Computed values

| crystal | symmetry | case | method | remark | result |
|---|---|---|---|---|---|
| antipolar orthorhombic (Pbca) Hf0.5Zr0.5O2 with Sn on 37.5% of the cation sites | - | stress-free, one quasi-random Sn12Hf10Zr10O64 cell | HSE06 on r²SCAN+rVV10 geometries | not checked against measurements | calculated band gap (counting any defect levels) 4.57 eV |
| an isolated pair of neutral Na and Sn atoms | - | lowest electronic state found, spin-unrestricted | scalar-relativistic r²SCAN | - | expectation value of S² (0.6 Å apart) 0.76; expectation value of S² (0.7 Å apart) 0.76; expectation value of S² (0.8 Å apart) 0.75; expectation value of S² (0.9 Å apart) 0.76; expectation value of S² (1 Å apart) 0.76; expectation value of S² (1.1 Å apart) 3.75 |
| Cu | Fm-3m, No. 225 | in uniaxial strain normal to (110), lateral lattice held | r²SCAN | past the first instability in r2SCAN | volume change (at 15% tensile strain) 15.0 %; volume change (at 18% tensile strain) 18.0 %; volume change (at 21% tensile strain) 21.0 %; volume change (at 24% tensile strain) 24.0 %; volume change (at 27% tensile strain) 27.0 %; volume change (at 30% tensile strain) 30.0 % |
| dissociation of adsorbed CHCHCCH into adsorbed CHCHC and CH on Ni/Si-terminated NiSi(010) (lattice parameters b < a < c) | - | - | harmonic transition-state theory on rev-vdW-DF2 | this method missed its lab check on barriers; a much lower path may exist | log10 of the forward rate constant in s⁻¹ (200 °C) -5.6; log10 of the forward rate constant in s⁻¹ (300 °C) -2.4; log10 of the forward rate constant in s⁻¹ (400 °C) -0.1; log10 of the backward rate constant in s⁻¹ (300 °C, per site at unit coverages) -3.4 |